Computed values

Task: estimate the r2SCAN result for a Ga atom (bonded to 4 O; 3.88 Å from the defect) at an O vacancy (charge 0; the missing O was bonded to 2 Ga and 1 Zn; nearest metals Ga at 1.7 Å, Ga at 1.8 Å, Zn at 1.9 Å, Zn at 2.9 Å and Zn at 3.6 Å) in amorphous InGaZnO4 of low density (5.24 g/cm³) (remark: not checked against measurements; a learned potential made the glass; with the core hole its sign may differ).
Answer: initial-state Ga 1s core-level binding energy shift relative to the Ga average in the defect-free film 0.62 eV and defect-induced initial-state shift in the Ga 1s binding energy of the same atom 0.69 eV